DFT results

Calculations on LaMg4Ni in Pmma with DFT (r2SCAN) yield an average Bader volume of La of 29.1 Å3, an average Bader volume of Mg of 15.1 Å3 and an average Bader volume of Ni of 47.5 Å3. With DFT (r2SCAN), we obtain for orthorhombic Zn2PtBa in Cmcm a Fermi-level DOS projected onto Ba 5d orbitals (per eV per Ba atom) of 0.66, a Fermi-level DOS projected onto Pt 5d orbitals (per eV per Pt atom) of 0.16 and a Fermi-level DOS projected onto Zn 3d orbitals (per eV per Zn atom) of 0.008.